First-principles data

Crystal & Space group & Functional & Bulk modulus [GPa] \\
\hline
Mg3ZnS4 & I-42m & r2SCAN & 64 \\
Sc2N & R-3m & r2SCAN & 106 \\
InSb3S6 & R3m & r2SCAN+rVV10 & 38 \\
HgAs2 & P-3m1 & r2SCAN+D4 & 25 \\
Ta11W5 & Pm & r2SCAN+rVV10 & 236 \\
Cu4ZrTe4 & I-42m & r2SCAN & 55 \\
Zr2NiGa3 & R-3m & r2SCAN & 136 \\
YNi4Ge2 & Pnma & r2SCAN & 133 \\
CuPdSbS3 & P212121 & r2SCAN+rVV10 & 61 \\
Sc2InSn3 & I41/amd & r2SCAN & 70 \\
Co2(SeO3)F2 & Pnma & r2SCAN+U & 81 \\
IrCuB & Fdd2 & r2SCAN & 202 \\
NbReSi & P-62m & r2SCAN & 262 \\
La3TeS2 & P-3m1 & r2SCAN+rVV10 & 76 \\
InTa3O9 & P21/m & r2SCAN+rVV10 & 144 \\
2H-AuAlO2 & - & r2SCAN & 195 \\